Calculated properties

ScFe₄P₂ (001) surface [P4₂/mnm], 7.0 Å thin film by r2SCAN (remark: doubtful) => surface energy 1.84 J m-2
monoclinic NaSbS₂ (001) surface, 5.7 Å thin film by PBEsol => surface energy 0.22 J m-2